Computed values

Compound  Symmetry  Theory  Average distance d_avg from Cs to the 11 nearest atoms [angstrom]  Average distance d_avg from Rb to the 11 nearest atoms [angstrom]
ordered Cs0.25Rb0.75Te  Pm, #6  DFT-r2SCAN  3.905  3.866
ordered Cs0.5Rb0.5ZnI3  Cm, #8  DFT-HSE06  4.354  4.305